When F⁺ fragment ion production via e⁻ + CrF<sub>3</sub> → CrF<sub>2</sub> + F⁺ + 2e⁻ in the gas phase is calculated with CCSD(T)//ωB97X-D3(BJ) (remark: not checked against measurements), the thermochemical threshold energy at 0 K is 22.02 eV.

We ran DD-RSH-CAM on B on the N site in Al<sub>7</sub>GaN<sub>8</sub> (Cm) (ordered alloy, 4b site with 3 Al and 1 Ga nearest neighbors at an average distance of 1.90 Å) and found that its zero phonon line (hole capture at charge -1) is 3.31 eV, its relaxation energy (hole capture at charge -1) is 0.73 eV, its mean phonon energy (hole capture at charge -1) is 75 meV, its lower bound on the Huang Rhys factor (hole capture at charge -1) is 9.7, its classical barrier to nonradiative capture (hole capture at charge -1) is 2.26 eV and its emission peak if radiative (hole capture at charge -1) is 2.57 eV.